Relaxed structures from a DFT study of the reaction NH3* → NH2* + H* on Ir(211) precovered with 14.6 F per nm²

They can include metastable forms and reference structures, such as a clean host or a free molecule. Learned potentials proposed many of the starting structures, and made any amorphous part.

A slab (F16Ir72), relaxed in rev-vdW-DF2 with the first 36 atoms held:
88
Lattice="10.5678 0 0 -2.1136 10.3543 0 0 0 25" pbc="T T F"
Ir 9.511 0.863 6
Ir 7.397 2.589 6
Ir 5.284 4.314 6
Ir 3.17 6.04 6
Ir 1.057 7.766 6
Ir -1.057 9.492 6
Ir 3.523 0 6.788
Ir 1.409 1.726 6.788
Ir -0.705 3.451 6.788
Ir 7.75 5.177 6.788
Ir 5.636 6.903 6.788
Ir 3.523 8.629 6.788
Ir 5.988 0.863 7.575
Ir 3.875 2.589 7.575
Ir 1.761 4.314 7.575
Ir -0.352 6.04 7.575
Ir 8.102 7.766 7.575
Ir 5.988 9.492 7.575
Ir 0 0 8.363
Ir 8.454 1.726 8.363
Ir 6.341 3.451 8.363
Ir 4.227 5.177 8.363
Ir 2.114 6.903 8.363
Ir 0 8.629 8.363
Ir 2.466 0.863 9.151
Ir 0.352 2.589 9.151
Ir 8.806 4.314 9.151
Ir 6.693 6.04 9.151
Ir 4.579 7.766 9.151
Ir 2.466 9.492 9.151
Ir 7.045 0 9.938
Ir 4.932 1.726 9.938
Ir 2.818 3.451 9.938
Ir 0.705 5.177 9.938
Ir -1.409 6.903 9.938
Ir 7.045 8.629 9.938
Ir 9.488 0.835 10.729
Ir 7.385 2.572 10.725
Ir 5.268 4.29 10.729
Ir 3.154 6.021 10.721
Ir 1.036 7.746 10.729
Ir -1.071 9.477 10.725
Ir 1.396 1.71 11.505
Ir 9.85 3.436 11.505
Ir 7.742 5.153 11.507
Ir 5.634 6.876 11.469
Ir 3.496 8.621 11.469
Ir 1.386 10.342 11.507
Ir 5.964 0.866 12.282
Ir 1.757 4.31 12.322
Ir -0.347 6.035 12.35
Ir 8.109 7.744 12.282
Ir 6.001 9.507 12.314
Ir 3.869 2.594 12.35
Ir 6.37 3.489 13.046
Ir 4.255 5.229 13.04
Ir 2.157 6.941 13.04
Ir 0.029 8.666 13.046
Ir 0.034 0.039 13.051
Ir 8.484 1.767 13.05
Ir 2.482 0.883 13.809
Ir 0.365 2.605 13.802
Ir 8.821 4.335 13.809
Ir 6.684 6.073 13.796
Ir 4.605 7.798 13.754
Ir 2.498 9.49 13.796
Ir 4.887 1.59 14.605
Ir 2.723 3.384 14.618
Ir 0.655 5.073 14.617
Ir 9.034 6.832 14.606
Ir 6.91 8.535 14.579
Ir 4.865 10.205 14.578
F 8.238 1.382 15.111
F 6.13 3.165 15.098
F 3.986 4.973 15.111
F 1.961 6.627 15.11
F -0.24 8.366 15.097
F 8.16 10.075 15.111
F 2.124 0.456 15.642
F 0.01 2.171 15.635
F 8.475 3.898 15.642
F 6.315 5.649 15.64
F 2.156 9.044 15.64
F 5.949 0.615 16.2
F 3.79 2.468 16.169
F 1.644 4.172 16.24
F -0.455 5.934 16.17
F 7.868 7.677 16.2
